Simulation summary

Formula  Symmetry  Case  Method  Remark  Result
rhombohedral BaCoF6  R-3m  -  r²SCAN+rVV10  -  net spin moment 0.6 μ_B/atom
Hf3SnO8  P2  -  TPSS  -  m_e* 1.07 m₀
monoclinic PdAu2Sn4(110) surface  C2/m  t_film = 11.7 Å  vdW-DF3-opt1  doubtful: it includes the strain energy of another functional's geometry  surface energy 0.9 J/m2
beta-moly disilicide  -  vanadium atom occupying a Si lattice site, 1/18 substitution  TASK  doubtful: the moment doesn't fit the electron count, so bands are partly filled on this k-mesh  cell spin magnetic moment 1.149 Bohr magnetons; highest spin moment of any atom 1.737 Bohr magnetons
chalcopyrite CdGeP2  I-42d  Pd substituting for Ge, 6.25% Pd  r²SCAN+rVV10  -  cell spin magnetic moment 1.996 Bohr magnetons; highest spin moment of any atom 0.433 Bohr magnetons
NbCoP  P31m  neutral P vacancy (9-fold site), 27-atom cell, from the pure elements  DFT (PBEsol)  -  E_form 2.8 eV
GeO2  Pna21  (010) surface, 7.2 Å film  HSEsol  -  ionisation energy 9.2 eV
theta-tantalum(III) nitride(11-20) surface  -  t_film = 8.8 Å  optB88-vdW  -  electronic density of states near the Fermi level (within about 0.2 eV) 0.519 states/eV per atom
Li3CeBiAs  C2/m  -  PBEsol+SOC  -  net spin moment 0.2 μ_B/atom
orthorhombic Hf2VSi2Ge  Cmmm  -  optB86b-vdW  -  electronic density of states near the Fermi level (within about 0.4 eV) 0.753 states/eV per atom
tetragonal ScZrTaO6(100) surface  P42nm  t_film = 4.8 Å  HISS+SOC  -  ionisation energy 9.5 eV
tetragonal TlAlPo2(101) surface  I4/mcm  t_film = 8.1 Å  HSE12  -  calculated lowest direct band-gap energy E_dir 1.747 eV